First-principles data

Task: estimate the r2SCAN+rVV10 result for the reaction Zr(OiPr)3* + F* → ZrF(OiPr)3(g) at the added Zr atom (originally bonded to 6 F) on β-ZrF4(100) with one added ZrF4 unit (1.54 nm² cell) (remark: not checked against measurements).
Answer: desorption energy of the etch product 2.85 eV

Q: What does rev-vdW-DF2//r2SCAN+rVV10 give for the reaction Cu(NH2)* + Cl* → Cu vacancy + CuCl(NH2)(g) at a top Cu atom (originally bonded to 4 Cl) on (001) CuCl2 surface (1.67 nm² cell) (remark: not checked against measurements; a lower magnetic state may exist; its electronic state is in doubt)?
A: The desorption energy of the etch product is 2.78 eV.

Q: What does HSE06-D3(BJ)//r2SCAN+rVV10 give for the reaction PbI2* → Pb vacancy + PbI2(g) at a top Pb atom (originally bonded to 7 F) on β-PbF2(111) (1.35 nm² cell) (remark: not checked against measurements; may include a rearrangement of the surface; the vacancy's form may be peculiar to r2SCAN+rVV10)?
A: The desorption energy of the etch product is 3.06 eV.

Q: What does HSE06-D3(BJ)//r2SCAN+rVV10 give for the reaction Sn(OiPr)4* → Sn vacancy + Sn(OiPr)4(g) at a top Sn atom (originally bonded to 5 O and 1 F) on fluorine-terminated rutile SnO2(110) at 9.3 F nm⁻² (1.29 nm² cell) (remark: not checked against measurements; a state may be metastable; crowded by its periodic images; sensitive to the slab's thickness)?
A: The desorption energy of the etch product is 3.08 eV.